Simulation summary

SiSe₂F₅ [C2/m]; r2SCAN+rVV10; field gradient Vzz (Si): 6.13 ×10²¹ V/m²; field gradient's asymmetry (Si): 0.25; field gradient Vzz (Se): -37.9 ×10²¹ V/m²; field gradient's asymmetry (Se): 0.54